First-principles data

Calculations on aqueous-phase HCl attack cleaving the Ti–N linkage of the Ti(OH)3-NHTi(OH)3 cluster representing an oxidized titanium nitride surface (3 extra explicit H2O, [preassociated etchant] = 1 M, via initial coordination of the entering group to the metal) with PBE0-D3(BJ)/SMD//B3LYP-D4 (remark: this method missed its lab check; rough, as its top isn't a saddle; the metal has fewer neighbors than in many solids, so may react far more easily than its film; the metal may hold too few waters; ωB97M-V's barriers on metals are below measured ones; forms with a further bridge, which can be much lower, were left out) yield a Gibbs free energy barrier at 25 °C (largest rise from the reactants or any preceding minimum) of 19.6 kJ/mol and a base-10 logarithm of the per-bond Eyring rate in s⁻¹ at 25 °C and a pre-associated etchant concentration of 1 mol L⁻¹ of 9.4.
With TASK on r²SCAN+rVV10 geometries, we obtain for an MFM capacitor at V = 0 (film: Pca21 ZrO2 (001), both electrodes: Mo (110)) (8 cation planes thick, bcc Mo strained to fit the film, abrupt single-domain model, polarization counted from cubic fluorite, with 1/2 O removed and 1/2 N added for each outermost cation at its top interface, polarized away from the top interface) (remark: not checked against measurements) an out-of-plane E-field in the film (negative if depolarizing) of 0.5 MV/cm.
With r²SCAN on r²SCAN+rVV10 geometries, we obtain for a C atom (in CH2O; bonded to H and O, and to 3 Ta of the surface) of reacted HCOOH (split into CH2O (on Ta) and O (on Ta)) on bare θ-TaN(0001), ending in Ta (surface concentration Γ = 1.12 nm⁻²) (remark: the surface is metastable, as it has a lower form; other products may be lower) a ground-state Bader charge of C of -0.41 e, a final-state partial charge on C from Bader analysis, including the charge of the core hole of -0.87 e and an adsorbate Bader electron gain in the core-hole state (overstates charge transfer) of 0.83.
Calculations on an O vacancy adjacent to Y incorporated on the Zr sublattice in HZO (HfZrO4) [Pc] (polar orthorhombic phase, Hf and Zr in alternate (001) planes, charge 0, spin 1/2, on the O site with 1 Hf and 2 Zr at a mean 2.11 Å, about C1 symmetry, nucleus: O with 2 Zr at 2.10 to 2.36 Å and 2 Hf at 2.17 to 2.20 Å, 2.2 Å from the atom with the most spin) with DD-PBE0 on HSE06 geometries (remark: the sign means little, as η is near 1) yield a ¹⁷O quadrupolar coupling constant CQ of -0.87 MHz.